Simulation summary

| Compound | Space group | Method | Result |
|---|---|---|---|
| triclinic HgMoCl6 | P-1, No. 2 | HSE06 | calculated smallest valence-to-conduction band separation at the same k-point 1.76 eV |
| monoclinic Ca3Mg2Ga4 | C2/m, No. 12 | r2SCAN | Re ε_r at 633 nm wavelength -1.8; imaginary part of the dielectric constant at a wavelength of 633 nm 21 |